When aqueous-phase [Cr(C₂HO₄)(H₂O)₄]2+ (octahedral, quartet, ligand bound by 2 carboxyl O, protonated at carboxyl O; ligand, in any protonation state: oxalate) is calculated with ωB97M-V/SMD//B3LYP-D4 with no outer waters, the min. Wiberg BO for Cr–O(carboxyl) is 0.36, the Cr–O(ligand carboxyl) Wiberg bond order (max.) is 0.46, the smallest WBI between Cr and a coordinated water molecule is 0.33 and the maximum chromium–water bond order (Wiberg) is 0.36.